First-principles data

At the PBEsol on rescaled r²SCAN geometries level, a free-standing 1.81 nm thick (110) film of MoSi2 (space group I4/mmm) (8 atomic layers, with 5.6 O atoms/nm² adsorbed in an ordered layer on the top face) shows a density of states at the Fermi energy per conductor atom of 0.280 states/(eV atom).
According to harmonic transition-state theory on RPBE//rev-vdW-DF2, the reaction SiH4* → SiH3* + H* on Ru(10-15) (remark: it probably has a faster way to split; no saddle, as the path falls straight to the products; a reactant or product has no intact minimum) has a log10 of the reverse rate constant in s⁻¹ at 300 °C, per site at unit coverages of 10.2.
At the harmonic transition-state theory on optB88-vdW//rev-vdW-DF2 level, the reaction AlH(CH3)2Cl* + Rh(CO)2* → Rh(CH3)(CO)2* + AlH(CH3)Cl* on Al/Rh-terminated RhAl(110) (remark: the same calculation in rev-vdW-DF2 missed its lab check on barriers; the barrier may be far too high, as the path may not begin at the reactant's lowest pose) shows a log10 of the reverse rate constant in s⁻¹ at 300 °C, per site at unit coverages of 3.2.
According to r²SCAN+rVV10, the reaction Si-O + HF → Si-F + H-O of one molecule with one Si-O bond in SiO₂ glass of ordinary density modelled by the bond-switching method (avg. over 3 typical bond sites) (remark: barely checked against measurements; the glass is a bond-switching model; probably about 0.2 eV too low, to judge by coupled cluster on molecules) has an energy of the activated complex relative to the free gas and the bare glass of 1.12 eV and an E_a (from the molecule's lowest state next to the bond) of 1.53 eV.
At the ωB97M-V//r²SCAN+rVV10 level, the etch step (*Ge)(*Si)(*SiCl)SiCl + HCl(g) → (*Ge)(*Si)SiCl2 + *SiHCl (HCl breaking the Si-Si dimer bond; Ge in place of one of the site's Si neighbours) on Si(100)-(2×1), with one Cl on each dimer atom (1.18 nm² cell) (remark: r2SCAN+rVV10 missed its lab check on barriers; a lower path may exist) shows an energy barrier from the adsorbed state of 1.90 eV, an E_TS relative to the separated reactants of 1.75 eV, a reverse barrier of 1.97 eV and a highest overall barrier between any state and a later state on the energy profile of 1.90 eV.
At the harmonic transition-state theory on r²SCAN+rVV10//rev-vdW-DF2 level, the H₂* + Br* → HBr* + H* step on the Si-terminated (10-12) facet of TaSi₂ (remark: the same calculation in rev-vdW-DF2 missed its lab check on barriers; a lower path, on which other bonds change too, may exist) shows a log10 of the forward rate constant in s⁻¹ at 200 °C, per site at unit coverages of -3.5, a log10 of the forward rate constant in s⁻¹ at 300 °C, per site at unit coverages of -1.2, a log10 of the forward rate constant in s⁻¹ at 400 °C, per site at unit coverages of 0.4 and a log10 of the reverse rate constant in s⁻¹ at 300 °C, per site at unit coverages of 9.1.
At the r²SCAN+rVV10 level, SiMe3(NHSiMe3) adsorbed on β-Si3N4(0001) with 6.0 OH and 6.0 NH per nm² (non-dissociative adsorption, θ = 0.67 nm⁻²) (remark: the surface is metastable, as it has a lower form) shows a shortest H···N hydrogen-bond distance (surface O-H donor) of 1.78 angstrom and a maximum adsorption-induced Si–N bond length change of 0.035 angstrom.
At the r²SCAN+rVV10 level, the reaction HfCp(NMe2)3 → C11H22HfN3* + H* (by C-H scission, on the surface's metal atoms; HfCp(NMe2)3 = (cyclopentadienyl)tris(dimethylamido)hafnium) on (2×1) oxygen-covered W(110) surface (½ ML in threefold sites) (supercell area of 1.13 nm²) (remark: this method missed its lab check on barriers; crowded by its periodic images) shows a reaction barrier from the adsorbed state of 0.91 eV and an apparent activation energy relative to the separated reactants of -1.13 eV.
According to DD-r²SCAN, Si on Ga's site next to a vacancy of N in wurtzite GaN (space group P63mc) (net spin 1 μB at charge +3 and 0 μB at charge +2, in a metastable form at charge +2) (remark: one charge is never the lowest (negative U); the pair isn't bound at some charges; such values missed their lab check) has a FWHM at 0 K of the luminescence from electron capture by a centre of charge +3 of 0.42 eV.
At the HSE06 on r²SCAN geometries level, the P-4m2 phase of Si₃Ge in which indium substitutes for 4.17% of the silicon atoms (1.5×10²¹ dopants per cm³) (ordered alloy, periodic array of neutral dopants, site beside 2 Si and 2 Ge, at the undoped r2SCAN lattice, site symmetry mm2, no spin-orbit coupling) (remark: not checked against measurements; another form is close in energy, and other methods may prefer it) shows a number of free holes per dopant atom of 1.
At the scalar-relativistic LDA level, an isolated neutral I–Cs atom pair (lowest state found, head-on (180° c.m. scattering), c.m. energies) (remark: not checked against measurements) shows a minimum interatomic separation R_min in a collision at 1 eV of 2.315 angstrom, a minimum interatomic separation R_min in a collision at 3 eV of 2.217 angstrom, a minimum interatomic separation R_min in a collision at 10 eV of 2.003 angstrom, a minimum interatomic separation R_min in a collision at 30 eV of 1.708 angstrom, a minimum interatomic separation R_min in a collision at 100 eV of 1.344 angstrom and a minimum interatomic separation R_min in a collision at 300 eV of 1.034 angstrom.
At the scalar-relativistic Hartree-Fock level, an isolated neutral Ne–In atom pair (lowest state found, head-on (180° c.m. scattering), c.m. energies) (remark: not checked against measurements) shows a minimum interatomic separation R_min in a collision at 1000 eV of 0.496 angstrom and a minimum interatomic separation R_min in a collision at 3000 eV of 0.3261 angstrom.
At the DFT-r2SCAN level, BaNi2P4 (space group Immm) (r2SCAN structure, axes a < b < c) shows a product of bulk resistivity and electron mean free path for current along a, with constant mean free path of 28.7 ×10⁻¹⁶ Ω m², a (ρ₀λ)_b, constant mean free path of 17.1 ×10⁻¹⁶ Ω m², a ρ₀λ product along c (constant mean free path approximation) of 26.1 ×10⁻¹⁶ Ω m² and a resistivity × mean free path (constant MFP, based on direction-averaged conductivity) of 22.8 ×10⁻¹⁶ Ω m².
According to transition-state theory with Eckart tunneling on PBE0-D3(BJ)//ωB97X-D3(BJ), the gas-phase reaction Hf(CH3)2Cp2 + SiH(OSiH3)3 → HfH(CH3)2Cp + Si(OSiH3)3(cyclo[CHCHCHCHCH]) (second reactant: a molecular model of a hydride; surface modeled: silica) (remark: not checked against measurements; another of the model's groups binds in the highest saddle, which may lie too low) has a base-10 logarithm of the limiting high-pressure rate constant k_∞ in cm³ molecule⁻¹ s⁻¹ at 100 °C of -39.4, a base-10 logarithm of the limiting high-pressure rate constant k_∞ in cm³ molecule⁻¹ s⁻¹ at 200 °C of -34.7, a base-10 logarithm of the limiting high-pressure rate constant k_∞ in cm³ molecule⁻¹ s⁻¹ at 300 °C of -31.5 and a base-10 logarithm of the limiting high-pressure rate constant k_∞ in cm³ molecule⁻¹ s⁻¹ at 400 °C of -29.3.
At the DFT-PBEsol level, wurtzite AlN with Sc on 41.7% of the cation sites (stress-free, one quasi-random Al28Sc20N48 cell, uniform polarization reversal through the layered hexagonal structure) (remark: not checked against measurements; probably an upper bound) shows an activation barrier for ferroelectric switching of 20.8 meV per formula unit.
According to DFT-PBEsol, non-polar orthorhombic (Pbcn) HfO2 with Si on 6.25% of the cation sites, with the dopants filling adjacent cation planes in turn, normal to the polar phase's c axis (stress-free, Hf30Si2O64 cell) (remark: not checked against measurements) has a min(a_pc, b_pc, c_pc) of 4.881 angstrom, an intermediate pseudocubic lattice parameter of 5.134 angstrom and a longest pseudocubic lattice parameter of 5.659 angstrom.